Calculated properties

r²SCAN on HSE06 geometries gives an Al dopant on a Hf site complexed with a Ta dopant on a Hf site in baddeleyite-type HfO<sub>2</sub> (charge +1, spin 1/2, about C1 symmetry, nucleus: Al with 6 O at 1.84 to 2.10 Å, part of the defect, 2.08 Å from the atom with the most spin) (remark: a lower, rearranged state exists; the sign means little, as η is near 1) a ²⁷Al nuclear quadrupole coupling constant (NQCC) of -5.63 MHz.
r²SCAN ΔSCF on r²SCAN+rVV10 geometries gives a C atom (in C8H18N2Ni; bonded to 3 H and C; C-C 1.52 Å; one of 4 alike) of the adsorbed product of the step Si-H* + Ni(iPr-amd)2 → Si-Ni(iPr-amd)* + HiPr-amd (iPr-amd = N,N'-diisopropylacetamidinato) on Si(100)-(2×1) with two H atoms per dimer, one at each end (coverage 0.85 per nm²) (remark: not checked against measurements; the product may have lower forms) a C 1s XPS peak shift in binding energy, referenced to C with 4 bonded H neighbours in CH<sub>4</sub> vapour of -1.30 eV, an initial-state contribution to the C 1s core-level shift relative to C bonded to 4 H in gas-phase CH<sub>4</sub> of 0.75 eV and a C 1s BE shift due to final-state effects, referenced to C with 4 bonded H neighbors in CH<sub>4</sub> vapor of -2.05 eV.
binary-encounter-Bethe (BEB) theory on G0W0 levels//ωB97X-D3(BJ) gives gaseous IrBr(CO) (name: bromo(carbonyl)iridium) (remark: not checked against measurements) an electron-impact TICS at 10 eV of 0.144 Å², an electron-impact TICS at 12 eV of 1.05 Å², an electron-impact TICS at 15 eV of 3.14 Å², an electron-impact TICS at 20 eV of 6.14 Å², an electron-impact TICS at 30 eV of 10.2 Å² and an electron-impact TICS at 50 eV of 13.2 Å².
HSE06 predicts that Ge on Al's site next to Sc on Al's site in wurtzite AlN (P63mc) (charge 0, spin 1/2, about C1 symmetry, nucleus: Ge with 4 N at 1.89 to 1.97 Å, part of the defect and with the most spin) (remark: this charge is never the stable one; the isotropic part lacks core polarization) has a ⁷³Ge Fermi contact hyperfine interaction of -151 MHz and a uniaxial part (A∥ − A<sub>iso</sub>)/2 of the Ge-73 hyperfine tensor of -9.93 MHz.
RPBE on rescaled rev-vdW-DF2 geometries gives an interstitial hydrogen impurity just beneath the (10-10) face of ruthenium (the most weakly bound atom of an adsorbed layer of 14.4 H atoms/nm² (10 per cell), with the others left on the surface, most stable site up to 2.15 Å deep) (remark: the same calculation in rev-vdW-DF2 missed its lab check on pure metals) a ΔE vs. H(ads) of 0.76 eV.
r²SCAN molecular dynamics predicts that one impact of a neutral 25 eV H atom on WSe<sub>2</sub> in the monolayer limit (incident along the normal, on a line that passes 0.51 Å from Se at the top and 1.48 Å from W 1.7 Å below the top, slab at 0 K, depths below the host's highest atom, negative above it) (remark: the pseudopotentials make the closest collision's repulsion too low; one trajectory, not a mean) has a lattice kinetic energy of the slab at time 0.1 fs of 0.00 eV, a lattice kinetic energy of the slab at time 1 fs of 0.00 eV, a lattice kinetic energy of the slab at time 1.9 fs of 0.00 eV, a lattice kinetic energy of the slab at time 2.9 fs of 0.00 eV, a lattice kinetic energy of the slab at time 4.1 fs of 0.14 eV and a lattice kinetic energy of the slab at time 5.2 fs of 0.49 eV.
r²SCAN+rVV10 gives a shorted capacitor of tetragonal (P4mm) PbZr0.5Ti0.5O3 (001) between Rh(001) electrodes (16 cation planes thick, ending in (Zr,Ti)O2 below and PbO above, ordered alloy, fcc Rh strained to fit the film, single domain, polarized away from the top interface, at the interface that the polarization points away from) (remark: not checked against measurements; the electrode is strained by up to 6.0%; an interface reacted) a surface density of contacts between the film's O and the electrode's Rh of 15.7 per nm², a shortest O(film)–Rh(electrode) distance of 1.97 Å, a mean contact distance between the film's oxygen and the electrode's rhodium atoms of 2.14 Å, a surface density of contacts between the film's Pb and the electrode's Rh of 12.6 per nm², a shortest Pb(film)–Rh(electrode) distance of 2.96 Å and a mean contact distance between the film's lead and the electrode's rhodium atoms of 3.01 Å.
rev-vdW-DF2//r²SCAN+rVV10 predicts that the reaction N-H* + N-Ga(NH2)2* → (N)2Ga(NH2)* + NH3 (condensation; following N-H* + GaMe3 → N-GaMe2* + CH4 and then N-GaMe2* + NH3 → N-GaMe(NH2)* + CH4 and then N-GaMe(NH2)* + NH3 → N-Ga(NH2)2* + CH4; the grafted Ga is bonded to one N and one NH2 of the surface) on (0001) face of β-Si<sub>3</sub>N<sub>4</sub> bearing 6.0 NH<sub>2</sub> and 6.0 NH per 100 Å² (1.50 nm² cell) (remark: not checked against measurements; a higher saddle may lie on the way; the saddle covers only part of the step) has an E<sub>a</sub> of 0.65 eV and a back-reaction barrier from the surface-bound products of 0.53 eV.